Calculated properties

crystal, symmetry, system, method, remark, formation energy per atom [eV atom⁻¹]
tetragonal MgCdSn2P4, I-4, -, DFT-PBEsol, -, -0.19
cubic Pd6HfSn, Fm-3m, -, SCAN, doubtful: it includes the strain energy of another functional's geometry, -0.68
tetragonal ZnIn2SnAs4, I-42m, -, SCAN, doubtful: it includes the strain energy of another functional's geometry, -0.26
orthorhombic BeCd4Se3Te2, Imm2, -, MACE-MPA-0 (machine-learned potential), -, -0.52
CaSn2Te3, P-3m1, -, rev-vdW-DF2, doubtful: it includes the strain energy of another functional's geometry, -0.74
orthorhombic Al5N2Sb3, Imm2, -, BEEF-vdW, -, -0.27
trigonal Ti5NbN6, P-3m1, -, SevenNet-l3i5 (machine-learned potential), -, -1.63
orthorhombic MoRu, Pmmn, -, MACE-MPA-0 (machine-learned potential), -, 0.09
tetragonal Cd4HgSeTe4, I-4, -, MS0, doubtful: it includes the strain energy of another functional's geometry, -0.44
HfMnFe6Al4, C2/m, -, DFT-PBEsol, -, -0.27
tetragonal Mg3BN3 (magnesium boron nitride), P4/mmm, started as P4/mmm, WC, -, -1.05
monoclinic In2GaN3, Pm, -, vdW-DF-C09, doubtful: it includes the strain energy of another functional's geometry, -0.34